DFT results

hydroxylated wurtzite ZnO(0001) with a bridging OH density of 5.6 × 10¹⁴ cm⁻², surface O atom (bonded to H and Zn, and to Si of the adsorbate; donating an H bond to O; 0.6 Å above the adsorbate-free surface's top heavy atom) beside intact adsorbed SiHCl3, coverage 0.92 per nm² by PBEsol ΔSCF on r2SCAN+rVV10 geometries (remark: its lab check passed, but had no case like this; the slab has an unscreened polarization field; the slab's own field lowers the top's lines by roughly 0.2 eV against the substrate's; at best metastable, as a reacted form is lower; a bond of the surface opens) -> core-level O 1s binding energy (from the vacuum level of the adsorbate-free surface, calibrated to one measured line) 535.16 eV, core-level O 1s binding-energy shift (relative to the substrate's own line) 1.64 eV